{"compound": "HgRb2Se2", "space_group": "Ibam, no. 72", "method": "HSE06", "computed band gap [eV]": 2.16}
{"compound": "WCl4", "space_group": "P21/c, no. 14", "method": "r2SCAN+U+rVV10", "density [g/cm³]": 4.55, "energy above competing phases [meV/atom]": 65, "observed": "WCl4 (C2/m): density 4.62 g/cm³ (288 to 298 K)"}
{"compound": "Sr5K2O6", "space_group": "R-3m, no. 166", "method": "r2SCAN+rVV10", "density [g/cm³]": 4.21, "cohesive energy [eV/atom]": 4.78}
{"compound": "ReNbLa2N6", "space_group": "R3, no. 146", "method": "r²SCAN", "energy above competing phases [meV/atom]": -20}
{"compound": "KY2CuSe4", "space_group": "Cmcm", "method": "r²SCAN", "formation energy [eV per atom]": -1.77}
{"compound": "AlLu2GdC", "space_group": "P4/mmm, no. 123", "method": "r²SCAN", "formation energy [eV per atom]": -0.50}
{"compound": "KCoF4", "space_group": "C2/c", "method": "r2SCAN+U", "magnetic moment [μB per atom]": 0.00}
{"compound": "AuRbTe", "space_group": "Pmma, no. 51", "method": "HSE06 with spin-orbit coupling", "computed band gap [eV]": 1.40}